Calculated properties

r²SCAN run on amorphous In-Zn-O with In:Zn = 1:5, O atom (bonded to 2 In and 2 Zn; 3.11 Å from the defect) at an O vacancy with one H 2.6 Å away (charge +1; as H on metal; the missing O was bonded to 1 In and 3 Zn; the metals nearest to the vacant site are Zn at 2.4 Å, Zn at 2.6 Å, Zn at 2.7 Å, In at 2.9 Å and Zn at 3.1 Å) (remark: not checked against measurements; a learned potential made the glass; includes a lasting rearrangement of the glass; without the cell's charged background, about 0.2 eV higher per unit of positive charge; with the core hole its sign may differ) finished: ΔEB(O 1s, initial state) with respect to the pristine-film O average = 0.58 eV, initial-state O 1s core-level binding energy shift relative to the same atom in the defect-free structure = 0.35 eV